* SrBr2 (Pnma), (100) surface, ending in Br over Br and Sr: r2SCAN+rVV10 surface energy 0.22 J/m²
* ThAs2 (P4/nmm), (001) surface, ending in As over Th: r2SCAN meta-GGA surface energy 0.75 J/m²
* trigonal BaCaMgF6 (P-31c, trigonal), (10-10) facet, outermost layer Ca (out of CaMg), subsurface 2 F, 2 F, Mg (out of CaMg) and 2 F: r2SCAN meta-GGA surface energy 0.74 J/m²
* monoclinic Na2PdO3 (C2/m, monoclinic), (001) facet, outermost layer a half layer of Na, subsurface 3 O: r2SCAN meta-GGA (remark: The ionisation energy lies outside the usual range, so it may be wrong) surface energy 1.18 J/m²
* monoclinic Sr2Cu2ZrS5 (C2/m, monoclinic), (010) facet, outermost layer Sr2Cu2ZrS5, subsurface Sr2Cu2ZrS5: r2SCAN meta-GGA surface energy 0.77 J/m²
* NiAs-type AlAs (P63/mmc, hexagonal), (10-10) facet, outermost layer a half layer of Al, subsurface As: r2SCAN meta-GGA surface energy 0.82 J/m²
* stannite CuZn2InSe4, (101) facet, outermost layer a half layer of Cu, subsurface Se: r2SCAN meta-GGA surface energy 0.49 J/m²
* C15 HoPt2, (111) facet, outermost layer a half layer of Pt, subsurface Ho: r2SCAN meta-GGA surface energy 1.77 J/m²
* Ca3AsN (Pnma), (100) surface, ending in Ca over CaAsN: r2SCAN meta-GGA surface energy 0.89 J/m²
* cubic CuAu3 (Pm-3m, cubic), (100) facet, outermost layer a half layer of Au, subsurface CuAu: r2SCAN meta-GGA surface energy 1.21 J/m²
* anti-La2O3-type Mg3Sb2, (10-11) facet, outermost layer Mg, subsurface Sb: r2SCAN+rVV10 surface energy 0.52 J/m²
* cubic Ni20AlB14 (Fm-3m, cubic), (100) facet, outermost layer B, subsurface 4 B: r2SCAN meta-GGA surface energy 1.96 J/m²
* SrCr2As2 (I4/mmm), (001) surface, ending in half a plane of Sr over As: r2SCAN meta-GGA surface energy 0.74 J/m²
* Zr3Ru3Ge2Si (P-62m), (10-10) surface, ending in Zr over Ge: r2SCAN meta-GGA surface energy 2.34 J/m²
* Zr4Co2In4Sn (P2/m), (10-1) surface, ending in In over In: r2SCAN meta-GGA surface energy 1.10 J/m²
* ThPtIn (P-62m), (10-10) surface, ending in Th over Pt: r2SCAN meta-GGA surface energy 1.47 J/m²